Computed values

When Co in an interstitial position in Ba2Si5N8 (space group Pmn21) is calculated with r²SCAN, against HSE06's band edges, the donor energy level below the bottom of the conduction band is 1.54 eV, the acceptor transition level relative to the valence band maximum is 3.95 eV and the deepest defect transition level, from the nearer of the VBM and CBM is 1.54 eV. We ran r2SCAN on MgLaSi2 (space group I41/amd) and found that its computed band-gap energy is 0.00 eV. When Mg5Ta3N8 (space group R-3m) is calculated with r2SCAN, the enthalpy of formation is -1.31 eV atom⁻¹. We ran r²SCAN+rVV10 on Ba2MnTe3 (space group Pnma) and found that its modulus of rigidity is 18 GPa and its elastic modulus (E) is 46 GPa. When monazite LaPO4 is calculated with HSE06, the computed minimum direct band gap is 7.62 eV and the computed band-gap energy (incl. SOC) is 7.50 eV. Experimentally, LaPO4 (P21/c) has a band gap of 8.7 eV. When Sc6ZnS4 (space group C2/m) is calculated with r2SCAN, the net magnetic moment μ is 0.00 μB per atom. When Cu2TiZr3 (space group P4mm) is calculated with r2SCAN, the modulus of rigidity is 49 GPa and the elastic modulus (E) is 129 GPa. We ran r2SCAN on V3AsTe3 (10-10) (space group P63/m) (slab: large) and found that its energy of hydrogen adsorption with the regularized-restored SCAN (r²SCAN) functional is -0.45 eV, its energy of sulfur adsorption with the regularized-restored SCAN (r²SCAN) functional is -1.34 eV and its hydrogen adsorption energy minus sulfur adsorption energy with the r2SCAN meta-GGA functional is 0.89 eV.